DFT results

Calculations on C10H8 (space group P21/c) (at 1 GPa) with HSE06+D3 yield a distance from H to its farthest first-shell neighbor of 1.084 Å and a (V − V0)/V0 of -7.278 %.

With HSE06+D3, we obtain for C4H4Cl2 (space group P-1, no. 2) (under an applied pressure of 3 GPa) a distance from H to its farthest first-shell neighbor of 1.082 Å and a (V − V0)/V0 of -18.72 %.

With r2SCAN+D3(BJ), we obtain for C3H6NSb (space group C2/c, no. 15) (under an applied pressure of 3 GPa) a distance from H to its farthest first-shell neighbor of 1.085 Å and a (V − V0)/V0 of -15.52 %.

Calculations on C4H3BrN2 (space group P2_1/c, no. 14) (under an applied pressure of 1 GPa) with r2SCAN+D3(BJ) yield a distance from H to its farthest first-shell neighbor of 1.086 Å and a (V − V0)/V0 of -6.991 %.

Calculations on C18H14O2S2 (space group P-1, no. 2) (under an applied pressure of 1 GPa) with r2SCAN+D3(BJ) yield a distance from H to its farthest first-shell neighbor of 1.110 Å and a (V − V0)/V0 of -6.391 %.

With HSE06+D3, we obtain for C10H12N2O8S2 (space group P-1, no. 2) ((001) plane strained biaxially by +1%) a distance from H to its farthest first-shell neighbor of 1.081 Å.

With r2SCAN+D3(BJ), we obtain for CH8N4O4S (space group P-1, no. 2) (under an applied pressure of 0.5 GPa) a distance from H to its farthest first-shell neighbor of 1.050 Å and a (V − V0)/V0 of -3.344 %.

Calculations on C5H10N10O2 (space group P-1, no. 2) (under an applied pressure of 2 GPa) with HSE06+D3 yield a distance from H to its farthest first-shell neighbor of 1.092 Å and a (V − V0)/V0 of -11.71 %.